1. Ag2P2O7 (C2/c), at 600 K: r2SCAN phonon frequency at which cumulative κ_lat reaches 50% of the total 43 1/cm, phonon frequency at which cumulative κ_lat reaches 90% of the total 218 1/cm
2. Mg2Si (Fm-3m), at 600 K: r2SCAN phonon frequency at which cumulative κ_lat reaches 50% of the total 132 1/cm, phonon frequency at which cumulative κ_lat reaches 90% of the total 238 1/cm